DFT results

| Formula | Space group | System | Theory | Remark | Result |
|---|---|---|---|---|---|
| Pr2CuGa3 | P3m1 | - | DFT-PBEsol | - | compression modulus 76 GPa |
| PPbPd<sub>5</sub> | P4/mmm | (113) face | DFT-r2SCAN | - | workfunction 4.54 eV |
| K3GdI3Br3 | R3 | - | r2SCAN+rVV10 | - | E<sub>f</sub> -1.82 eV per atom |
| Zn3TeS2 | Cc | interstitial Fe | r2SCAN, against HSE06's band edges | - | donor ionization energy ΔE<sub>D</sub> from the conduction band edge 0.58 eV; trap depth of the deepest defect level, relative to the nearest band edge 0.58 eV |
| Co<sub>3</sub>F<sub>4</sub>O<sub>2</sub> | P2<sub>1</sub>/c | start: HSE06 | DFT (HSE06) | - | bandgap of the HSE06 calculation used as input to G0W0 2.28 eV |
| Ru4AlGe3 | P4/mmm | (110) surface | DFT-r2SCAN | - | workfunction 4.78 eV |
| HN<sub>8</sub>Zr<sub>8</sub> | F-43m | non-spin-polarized | DFT-r2SCAN | - | density ρ 7.15 g/cm^3; energy of cohesion 6.80 eV per atom; D(E<sub>F</sub>) 0.339 per eV per atom |
| potassium yttrium pyrophosphate (KYP<sub>2</sub>O<sub>7</sub>) | C2/c | - | DFT-r2SCAN | - | E<sub>f</sub> -2.90 eV per atom |
| Si3As4 | I-42m | - | r2SCAN+rVV10 | - | magnetic moment per atom 0.00 μ_B/atom |
| CHfTa | Pnma | - | r2SCAN, with faces that a learned potential relaxed and DFT didn't | - | formation energy of a 5 nm nanoparticle from MLIP-relaxed slabs (no DFT relaxation) -0.333 eV per atom |
| CrGe<sub>8</sub>Sn<sub>3</sub>Te<sub>12</sub> | Cm | - | r2SCAN+rVV10 | - | mean atomic volume 28.3 Å³ per atom |
| Ruddlesden-Popper Fe<sub>2</sub>O<sub>6</sub>Sr<sub>3</sub> | - | - | DFT-HSE06 | - | highest magnetic moment on any atom 3.77 Bohr magnetons; J<sub>s</sub> 0.00 T; lowest energy among non-FM spin configurations, referenced to FM -185 meV per magnetic atom |
| RbSbF5 | P1 | - | r2SCAN+rVV10 | - | G-modulus 9 GPa; E 23 GPa |
| BrCl<sub>2</sub>NPr<sub>2</sub> | Ibam | - | r2SCAN+rVV10 | 4f moments left out | magnetic moment per atom 0.00 μ_B/atom |
| MoW | Fd-3m | - | r2SCAN, harmonic | - | lowest zone-centre optical mode frequency calculated with r2SCAN (negative if imaginary) 173 cm-1; highest q = 0 phonon frequency from the analytic part of the r2SCAN dynamical matrix 218 cm-1; lowest phonon frequency at cell-doubling wave vectors from r2SCAN (negative values denote imaginary modes) 127 cm-1; r²SCAN minimum phonon frequency (negative if imaginary, otherwise set to 0) 0 cm-1; ω<sub>max</sub> (r2SCAN) 257 cm-1; average phonon frequency (r2SCAN) 182 cm-1 |
| hafnium(IV) nitride (Hf<sub>3</sub>N<sub>4</sub>) | Cmcm | (001) face | DFT-r2SCAN | - | surface energy γ 1.53 J/m² |
| Al<sub>2</sub>Mo<sub>3</sub>Si<sub>4</sub> | C2 | - | DFT-r2SCAN | - | magnetic moment per atom 0.00 μ_B/atom |
| CrLi<sub>24</sub>Nb<sub>7</sub>O<sub>28</sub> | P1 | - | DFT-r2SCAN | - | E<sub>f</sub> -2.43 eV per atom |
| CuAsTe | Pnma | - | r2SCAN+rVV10 | - | magnetic moment per atom 0.00 μ_B/atom |
| Li<sub>2</sub>SiTe<sub>3</sub> | Cc | - | DFT-HSE06 | - | E<sub>f</sub> -0.64 eV per atom |
| IrLa<sub>2</sub>Ni<sub>3</sub>Si<sub>4</sub> | P4mm | - | DFT-r2SCAN | - | G-modulus 55 GPa; E 145 GPa |
| LaAsS4 | P21/m | - | rev-vdW-DF2 | - | density ρ 3.67 g/cm^3; signed distance to the hull of all other phases (positive above) 120 meV/atom |
| AgSb<sub>3</sub>Sn<sub>2</sub> | Cc | (021) face | DFT-r2SCAN | - | surface energy γ 0.42 J/m² |
| AgMg<sub>4</sub>O<sub>16</sub>Ti<sub>5</sub> | P1 | - | DFT-r2SCAN | - | E<sub>f</sub> -2.78 eV per atom |